DFT results

Within HSE06+SOC, Ir substituting for Sn in rock-salt SnTe (Fm-3m) (1 in 16) is found to have a largest orbital moment on one atom, in size of 0.213 μB. WMo2Cr (110) (F-43m) (4.3 Å thick) was studied in PBEsol+SOC, where its largest orbital moment on one atom, in size equals 0.006 μB.